Computed values

1. Ti4MnMoNi2 (P4/mmm): r²SCAN theoretical density 6.878 g/cc, mean distance to the closest neighbouring atom 2.616 angstrom, lattice constant a 4.324 angstrom, c-axis length 5.937 angstrom, Mn-site bond length averaged over the 8 nearest neighbours 2.610 angstrom